Computed values

We ran DFT-r2SCAN on an O atom (bonded to 1 In, 1 Ga and 1 Zn; 3.43 Å from the defect) at an O vacancy (charge +2; the missing O was bonded to 1 In, 1 Ga and 1 Zn; nearest metals In at 2.6 Å, Zn at 2.7 Å, Zn at 2.8 Å, Ga at 2.9 Å and In at 3.1 Å) in a-InGaZnO₄ (cooling rate 270 K/ps) (remark: not checked against measurements; a learned potential made the glass; includes a lasting rearrangement of the glass; without the cell's charged background, about 0.2 eV higher per unit of positive charge; with the core hole its sign may differ) and found that its O 1s XPS binding energy shift (initial-state approximation) referenced to the mean of all O sites in the defect-free film is 0.36 eV and its O 1s binding energy shift in the initial-state approximation, relative to the same atom without the defect is 0.32 eV.
We ran DFT-r2SCAN on an O atom (bonded to 1 Ga and 2 Zn; 2.72 Å from the defect) at an O vacancy holding one H (charge +1; as H on metal; the missing O was bonded to 2 Ga and 2 Zn; nearest metals Ga at 1.7 Å, Zn at 2.5 Å, Zn at 2.7 Å, Zn at 3.4 Å and Ga at 3.6 Å) in amorphous Ga-Zn mixed oxide with a molar Ga-to-Zn ratio of 1:2 (remark: not checked against measurements; a learned potential made the glass; includes a lasting rearrangement of the glass; without the cell's charged background, about 0.2 eV higher per unit of positive charge; with the core hole its sign may differ) and found that its O 1s XPS binding energy shift (initial-state approximation) referenced to the mean of all O sites in the defect-free film is -0.52 eV and its O 1s binding energy shift in the initial-state approximation, relative to the same atom without the defect is 0.17 eV.
When an O atom (bonded to 3 Ga; 3.57 Å from the defect) at interstitial H (charge -1; as a hydroxyl; nearest metals Ga at 2.4 Å, Ga at 2.5 Å, Ga at 2.5 Å, Ga at 2.6 Å and Ga at 2.7 Å) in amorphous Ga2O3 is calculated with DFT-r2SCAN (remark: not checked against measurements; a learned potential made the glass; metals trap two of the electrons, and in HSE06 such forms are almost never as stable as charge +1; includes a lasting rearrangement of the glass; without the cell's charged background, about 0.2 eV higher per unit of positive charge; with the core hole its sign may differ), the O 1s XPS binding energy shift (initial-state approximation) referenced to the mean of all O sites in the defect-free film is 0.08 eV and the O 1s binding energy shift in the initial-state approximation, relative to the same atom without the defect is -0.18 eV.
We ran DFT-r2SCAN on an O atom (bonded to 2 Ga; 2.73 Å from the defect) at an O vacancy (charge 0; the missing O was bonded to 2 Ga and 1 Zn; nearest metals Ga at 1.6 Å, Ga at 1.7 Å, Zn at 1.8 Å, Ga at 3.7 Å and Zn at 3.9 Å) in amorphous In-Ga-Zn oxide (In:Ga:Zn = 1:3:2) (remark: not checked against measurements; a learned potential made the glass; with the core hole its sign may differ) and found that its O 1s XPS binding energy shift (initial-state approximation) referenced to the mean of all O sites in the defect-free film is -0.70 eV and its O 1s binding energy shift in the initial-state approximation, relative to the same atom without the defect is 0.09 eV.
We ran DFT-r2SCAN on an O atom (of a hydroxyl; neighbours Ga at 1.88 Å (which has 4 O), Zn at 2.03 Å (3 O), In at 2.30 Å (6 O); H at 1.033 Å; 1.03 Å from the defect) at interstitial H (charge -1; as a hydroxyl; nearest metals Ga at 2.3 Å, Zn at 2.4 Å, Zn at 2.5 Å, Ga at 2.6 Å and In at 2.8 Å) in amorphous oxide with a metal composition of In:Ga:Zn = 1:1:2 (remark: not checked against measurements; a learned potential made the glass; metals trap two of the electrons, and in HSE06 such forms are almost never as stable as charge +1; includes a lasting rearrangement of the glass; without the cell's charged background, about 0.2 eV higher per unit of positive charge; with the core hole its sign may differ) and found that its O 1s XPS binding energy shift (initial-state approximation) referenced to the mean of all O sites in the defect-free film is 0.97 eV and its O 1s binding energy shift in the initial-state approximation, relative to the same atom without the defect is 0.34 eV.
We ran DFT-r2SCAN on an O atom (bonded to 2 In and 2 Zn; 3.10 Å from the defect) at an O vacancy holding one H (charge +1; as H on metal; the missing O was bonded to 3 In; nearest metals In at 2.1 Å, In at 2.3 Å, In at 2.6 Å, In at 2.9 Å and In at 3.3 Å) in amorphous oxide with a metal composition of In:Ga:Zn = 5:1:6 (remark: not checked against measurements; a learned potential made the glass; without the cell's charged background, about 0.2 eV higher per unit of positive charge; with the core hole its sign may differ) and found that its O 1s XPS binding energy shift (initial-state approximation) referenced to the mean of all O sites in the defect-free film is -0.10 eV and its O 1s binding energy shift in the initial-state approximation, relative to the same atom without the defect is 0.11 eV.
When an O atom (bonded to 1 In, 1 Ga and 1 Zn; to 1 In, 1 Ga and 2 Zn without the defect; 3.53 Å from the defect) at interstitial H (charge +1; as a hydroxyl; nearest metals Ga at 2.5 Å, Zn at 2.5 Å, Zn at 2.5 Å, Zn at 2.6 Å and Zn at 2.9 Å) in amorphous oxide with a metal composition of In:Ga:Zn = 1:1:4 is calculated with DFT-r2SCAN (remark: not checked against measurements; a learned potential made the glass; without the cell's charged background, about 0.2 eV higher per unit of positive charge; with the core hole its sign may differ), the O 1s XPS binding energy shift (initial-state approximation) referenced to the mean of all O sites in the defect-free film is -0.01 eV and the O 1s binding energy shift in the initial-state approximation, relative to the same atom without the defect is 0.05 eV.
When an O atom (bonded to 2 In and 1 Ga; 3.12 Å from the defect) at interstitial H (charge -1; as a hydroxyl; nearest metals Ga at 2.5 Å, In at 2.7 Å, In at 3.0 Å, In at 3.0 Å and In at 3.3 Å) in amorphous oxide with a metal composition of In:Ga:Zn = 3:1:1 is calculated with DFT-r2SCAN (remark: not checked against measurements; a learned potential made the glass; it may ionize in a larger cell; metals trap two of the electrons, and in HSE06 such forms are almost never as stable as charge +1; includes a lasting rearrangement of the glass; without the cell's charged background, about 0.2 eV higher per unit of positive charge; with the core hole its sign may differ), the O 1s XPS binding energy shift (initial-state approximation) referenced to the mean of all O sites in the defect-free film is 0.00 eV and the O 1s binding energy shift in the initial-state approximation, relative to the same atom without the defect is 0.06 eV.
We ran DFT-r2SCAN on an O atom (bonded to 3 In and 1 Ga; 2.79 Å from the defect) at an O vacancy (charge +2; the missing O was bonded to 3 In and 1 Ga; nearest metals In at 2.0 Å, In at 2.4 Å, In at 2.7 Å, Ga at 2.9 Å and In at 3.2 Å) in amorphous oxide with a metal composition of In:Ga:Zn = 4:2:3 (remark: not checked against measurements; a learned potential made the glass; without the cell's charged background, about 0.2 eV higher per unit of positive charge; with the core hole its sign may differ) and found that its O 1s XPS binding energy shift (initial-state approximation) referenced to the mean of all O sites in the defect-free film is 0.46 eV and its O 1s binding energy shift in the initial-state approximation, relative to the same atom without the defect is 0.34 eV.
We ran DFT-r2SCAN on an O atom (bonded to 4 In; 3.08 Å from the defect) at an O vacancy holding two H (charge 0; as two H on metals; the missing O was bonded to 4 In; nearest metals In at 2.1 Å, In at 2.2 Å, In at 2.7 Å, In at 3.0 Å and In at 3.5 Å) in amorphous In-Zn oxide (In:Zn = 2:1) (remark: not checked against measurements; a learned potential made the glass; the structure isn't a minimum in HSE06; with the core hole its sign may differ) and found that its O 1s XPS binding energy shift (initial-state approximation) referenced to the mean of all O sites in the defect-free film is 0.20 eV and its O 1s binding energy shift in the initial-state approximation, relative to the same atom without the defect is 0.20 eV.
We ran DFT-r2SCAN on an O atom (bonded to 3 In; 2.99 Å from the defect) at interstitial H (charge -1; as H on metal; nearest metals Zn at 1.7 Å, In at 1.8 Å, In at 2.4 Å, In at 3.1 Å and Zn at 3.6 Å) in amorphous In-Ga-Zn oxide (In:Ga:Zn = 2:1:2) (remark: not checked against measurements; a learned potential made the glass; usually not the lowest form at this charge; without the cell's charged background, about 0.2 eV higher per unit of positive charge; with the core hole its sign may differ) and found that its O 1s XPS binding energy shift (initial-state approximation) referenced to the mean of all O sites in the defect-free film is -0.09 eV and its O 1s binding energy shift in the initial-state approximation, relative to the same atom without the defect is 0.07 eV.
When an O atom (bonded to 2 Ga and 1 Zn; 2.74 Å from the defect) at an O vacancy (charge 0; the missing O was bonded to 1 In and 2 Ga; nearest metals In at 1.4 Å, Ga at 2.0 Å, Ga at 2.5 Å, Zn at 3.5 Å and Ga at 3.5 Å) in amorphous oxide with a metal composition of In:Ga:Zn = 2:3:1 is calculated with DFT-r2SCAN (remark: not checked against measurements; a learned potential made the glass; with the core hole its sign may differ), the O 1s XPS binding energy shift (initial-state approximation) referenced to the mean of all O sites in the defect-free film is -0.23 eV and the O 1s binding energy shift in the initial-state approximation, relative to the same atom without the defect is 0.34 eV.
When an O atom (bonded to 2 In and 1 Ga; 4.00 Å from the defect) at an O vacancy (charge 0; the missing O was bonded to 1 In, 1 Ga and 1 Zn; nearest metals Ga at 1.5 Å, In at 1.7 Å, Zn at 2.0 Å, Ga at 3.1 Å and Zn at 3.5 Å) in amorphous oxide with a metal composition of In:Ga:Zn = 2:1:1 is calculated with DFT-r2SCAN (remark: not checked against measurements; a learned potential made the glass; with the core hole its sign may differ), the O 1s XPS binding energy shift (initial-state approximation) referenced to the mean of all O sites in the defect-free film is -0.30 eV and the O 1s binding energy shift in the initial-state approximation, relative to the same atom without the defect is -0.08 eV.
We ran DFT-r2SCAN on an O atom (bonded to 3 Ga; 3.44 Å from the defect) at interstitial H (charge +1; as a hydroxyl; nearest metals Ga at 2.5 Å, Ga at 2.5 Å, Zn at 2.6 Å, Zn at 2.9 Å and Ga at 3.1 Å) in amorphous Ga-Zn mixed oxide with a molar Ga-to-Zn ratio of 5:1 (remark: not checked against measurements; a learned potential made the glass; without the cell's charged background, about 0.2 eV higher per unit of positive charge; with the core hole its sign may differ) and found that its O 1s XPS binding energy shift (initial-state approximation) referenced to the mean of all O sites in the defect-free film is 0.76 eV and its O 1s binding energy shift in the initial-state approximation, relative to the same atom without the defect is 0.19 eV.
We ran DFT-r2SCAN on an O vacancy holding one H (charge -1; with two electrons trapped on metals) in amorphous In-Zn mixed oxide with a molar In-to-Zn ratio of 1:1 (remark: not checked against measurements; a learned potential made the glass; without the cell's charged background, about 0.2 eV higher per unit of positive charge; with the core hole its sign may differ; most sites may ionize in a larger cell; some sites aren't minima in HSE06; most sites are probably less stable than at charge +1) and found that its initial-state O 1s core-electron binding energy shift (ΔCEBE) from the same atoms in the defect-free host, averaged over O within 4 Å of the defect, mean of 5 sites sampled is -0.06 eV, its initial-state O 1s BE shift (avg. over O within 4 Å of the defect vs. same atoms without it, min. of 5 sites) is -0.17 eV and its maximum over 5 defect sites of the mean initial-state O 1s core-level binding-energy shift of O atoms within 4 Å of the defect, relative to the same atoms without the defect is 0.01 eV.
We ran DFT-r2SCAN on an O atom (bonded to 3 In; 3.36 Å from the defect) at interstitial H (charge +1; as a hydroxyl; nearest metals In at 2.3 Å, In at 2.6 Å, In at 2.7 Å, In at 2.7 Å and Ga at 3.0 Å) in amorphous oxide with a metal composition of In:Ga:Zn = 2:2:1 (remark: not checked against measurements; a learned potential made the glass; includes a lasting rearrangement of the glass; without the cell's charged background, about 0.2 eV higher per unit of positive charge; with the core hole its sign may differ) and found that its O 1s XPS binding energy shift (initial-state approximation) referenced to the mean of all O sites in the defect-free film is -0.15 eV and its O 1s binding energy shift in the initial-state approximation, relative to the same atom without the defect is 0.29 eV.
When an O atom (bonded to 1 In and 2 Ga; 2.62 Å from the defect) at interstitial H (charge -1; as a hydroxyl; nearest metals Ga at 2.5 Å, Ga at 2.5 Å, Ga at 2.5 Å, In at 2.5 Å and Ga at 3.1 Å) in amorphous In-Ga mixed oxide with a molar In-to-Ga ratio of 1:1 is calculated with DFT-r2SCAN (remark: not checked against measurements; a learned potential made the glass; metals trap two of the electrons, and in HSE06 such forms are almost never as stable as charge +1; includes a lasting rearrangement of the glass; without the cell's charged background, about 0.2 eV higher per unit of positive charge; with the core hole its sign may differ), the O 1s XPS binding energy shift (initial-state approximation) referenced to the mean of all O sites in the defect-free film is -0.22 eV and the O 1s binding energy shift in the initial-state approximation, relative to the same atom without the defect is -0.25 eV.
We ran DFT-r2SCAN on an O atom (bonded to 1 In and 2 Ga; 3.50 Å from the defect) at an O vacancy holding one H (charge +1; as H on metal; the missing O was bonded to 1 In, 2 Ga and 1 Zn; nearest metals Ga at 1.8 Å, Ga at 2.1 Å, In at 2.2 Å, Zn at 2.4 Å and Zn at 3.6 Å) in amorphous In-Ga-Zn oxide (In:Ga:Zn = 1:2:1) (remark: not checked against measurements; a learned potential made the glass; without the cell's charged background, about 0.2 eV higher per unit of positive charge; with the core hole its sign may differ) and found that its O 1s XPS binding energy shift (initial-state approximation) referenced to the mean of all O sites in the defect-free film is 0.50 eV and its O 1s binding energy shift in the initial-state approximation, relative to the same atom without the defect is 0.17 eV.
When an O atom (bonded to 3 In; 3.82 Å from the defect) at an O vacancy holding two H (charge +2; as one H on metal and a hydroxyl; the missing O was bonded to 2 In and 2 Ga; nearest metals Ga at 2.0 Å, In at 2.2 Å, Ga at 2.2 Å, In at 2.7 Å and Ga at 3.4 Å) in amorphous In-Ga mixed oxide with a molar In-to-Ga ratio of 3:1 is calculated with DFT-r2SCAN (remark: not checked against measurements; a learned potential made the glass; without the cell's charged background, about 0.2 eV higher per unit of positive charge; with the core hole its sign may differ), the O 1s XPS binding energy shift (initial-state approximation) referenced to the mean of all O sites in the defect-free film is 0.02 eV and the O 1s binding energy shift in the initial-state approximation, relative to the same atom without the defect is 0.10 eV.
We ran DFT-r2SCAN on an O atom (bonded to 1 In, 1 Ga and 1 Zn; to 1 In, 2 Ga and 1 Zn without the defect; 3.52 Å from the defect) at interstitial H (charge -1; as H on metal; nearest metals Ga at 1.7 Å, Zn at 2.0 Å, Zn at 2.4 Å, Zn at 2.8 Å and Zn at 3.2 Å) in amorphous oxide with a metal composition of In:Ga:Zn = 2:1:3 (remark: not checked against measurements; a learned potential made the glass; usually not the lowest form at this charge; without the cell's charged background, about 0.2 eV higher per unit of positive charge; with the core hole its sign may differ) and found that its O 1s XPS binding energy shift (initial-state approximation) referenced to the mean of all O sites in the defect-free film is 0.02 eV and its O 1s binding energy shift in the initial-state approximation, relative to the same atom without the defect is -0.26 eV.
We ran DFT-r2SCAN on an O atom (bonded to 4 In; 2.90 Å from the defect) at interstitial H (charge -1; as a hydroxyl; nearest metals In at 2.6 Å, Zn at 2.6 Å, In at 2.7 Å, In at 2.8 Å and Zn at 2.9 Å) in amorphous In-Ga-Zn oxide (In:Ga:Zn = 10:1:1) (remark: not checked against measurements; a learned potential made the glass; it may ionize in a larger cell; metals trap two of the electrons, and in HSE06 such forms are almost never as stable as charge +1; without the cell's charged background, about 0.2 eV higher per unit of positive charge; with the core hole its sign may differ) and found that its O 1s XPS binding energy shift (initial-state approximation) referenced to the mean of all O sites in the defect-free film is -0.22 eV and its O 1s binding energy shift in the initial-state approximation, relative to the same atom without the defect is 0.00 eV.
When an O atom (neighbours Zn at 1.83 Å (which has 4 O), Zn at 1.90 Å (4 O), Zn at 1.90 Å (4 O); 3.15 Å from the defect) at an O vacancy (charge 0; the missing O was bonded to 4 Zn; nearest metals Zn at 1.4 Å, Zn at 1.9 Å, Zn at 1.9 Å, Ga at 3.3 Å and Zn at 3.5 Å) in amorphous Ga-Zn mixed oxide with a molar Ga-to-Zn ratio of 1:5 is calculated with DFT-r2SCAN (remark: not checked against measurements; a learned potential made the glass; with the core hole its sign may differ), the O 1s XPS binding energy shift (initial-state approximation) referenced to the mean of all O sites in the defect-free film is -0.82 eV and the O 1s binding energy shift in the initial-state approximation, relative to the same atom without the defect is -0.78 eV.
We ran DFT-r2SCAN on an O atom (of a hydroxyl; neighbours Zn at 2.07 Å (which has 4 O), In at 2.16 Å (5 O), In at 2.20 Å (6 O); H at 0.966 Å; 0.97 Å from the defect) at interstitial H (charge +1; as a hydroxyl; nearest metals Zn at 2.5 Å, Zn at 2.6 Å, In at 2.6 Å, In at 2.6 Å and Zn at 2.8 Å) in amorphous In-Zn oxide (In:Zn = 1:2) (remark: not checked against measurements; a learned potential made the glass; without the cell's charged background, about 0.2 eV higher per unit of positive charge; with the core hole its sign may differ) and found that its O 1s XPS binding energy shift (initial-state approximation) referenced to the mean of all O sites in the defect-free film is 1.38 eV and its O 1s binding energy shift in the initial-state approximation, relative to the same atom without the defect is 1.40 eV.
When an O atom (bonded to 1 Ga and 2 Zn; 3.32 Å from the defect) at an O vacancy (charge 0; the missing O was bonded to 2 Ga and 1 Zn; nearest metals Ga at 1.5 Å, Ga at 1.7 Å, Zn at 2.2 Å, Ga at 3.2 Å and Ga at 3.3 Å) in amorphous Ga-Zn mixed oxide with a molar Ga-to-Zn ratio of 2:1 is calculated with DFT-r2SCAN (remark: not checked against measurements; a learned potential made the glass; with the core hole its sign may differ), the O 1s XPS binding energy shift (initial-state approximation) referenced to the mean of all O sites in the defect-free film is -0.40 eV and the O 1s binding energy shift in the initial-state approximation, relative to the same atom without the defect is 0.11 eV.